Computed values

orthorhombic ruthenium diboride, neutral O<sub>i</sub> center, 24-site supercell by LAK -> D(E) averaged from about 0.4 eV below to about 0.4 eV above E<sub>F</sub> 0.229 states/eV per atom